First-principles data

Crystal	Symmetry	Theory	Result
CaMgZn11	C2/m	r2SCAN	field gradient Vzz (Ca) 0.67 ×10²¹ V/m²; field gradient's asymmetry (Ca) 0.34; quadrupole coupling size (Ca) 0.661 MHz; highest NQR line (Ca) 0.140 MHz; field gradient Vzz (Mg) -0.58 ×10²¹ V/m²; field gradient's asymmetry (Mg) 0.58
monoclinic Fe₂La₅	C2/c, #15	r2SCAN	energy of formation 0.2 eV/atom